- CoNi7 (#225), neutral Ni-site vacancy (VNi) (next to 2 Co and 10 Ni), Ni-rich environment, 32 atoms per supercell: GAM (remark: doubtful: it includes the strain energy of another functional's geometry) defect formation energy 2.1 eV
- Y2Pd6B (#225), neutral B-site vacancy (VB), vs. pure elements, 36 atoms/cell: r2SCAN-L (remark: doubtful: it includes the strain energy of another functional's geometry) defect formation energy -0.8 eV
- ScMnFe4 (F-43m), neutral Mn vacancy, 24-atom cell, from the pure elements: HSE06 (remark: doubtful: it includes the strain energy of another functional's geometry) defect formation energy 2.0 eV
- U2N2Te (P-3m1), neutral U vacancy, 30-atom cell, from the pure elements: rVV10 defect formation energy 3.7 eV
- Hf2TaS2Se4 (#156), neutral Se-site vacancy (VSe) (site 4 of 4), vs. pure elements, 36 atoms/cell: HSE06+D3(BJ) (remark: doubtful: it includes the strain energy of another functional's geometry) defect formation energy 2.2 eV
- FeSeS (P21/c), neutral Se-on-S antisite, 24-atom cell, from the pure elements: r2SCAN defect formation energy 0.5 eV
- Sr2Rh4NiSb3 (#115), neutral Sb-site vacancy (VSb) (4-fold site), vs. pure elements, 30 atoms/cell: r2SCAN defect formation energy 2.8 eV
- HgTl2SnI4 (#12), neutral antisite Sn on the I sublattice (SnI) (4-fold site), vs. pure elements, 24 atoms/cell: r2SCAN (remark: doubtful) defect formation energy 3.4 eV
- Y2CSe (P63/mmc), neutral Y vacancy, 32-atom cell, from the pure elements: LDA (remark: doubtful: it includes the strain energy of another functional's geometry) defect formation energy 7.2 eV
- LaPdGa (#187), neutral La-site vacancy (VLa), vs. pure elements, 36 atoms/cell: r2SCAN (remark: doubtful) defect formation energy 3.9 eV
- LaZnGa3 (I4mm), neutral Zn interstitial, 25-atom cell, from the pure elements: r2SCAN+SOC defect formation energy 3.0 eV
- CaSn2Bi2 (Cmcm), neutral Sn vacancy (site 1 of 2), 30-atom cell, from the pure elements: r2SCAN defect formation energy 0.1 eV